- Au2GaAl3 (P-4m2): r2SCAN meta-GGA magnetic moment per atom 0.00 μB per atom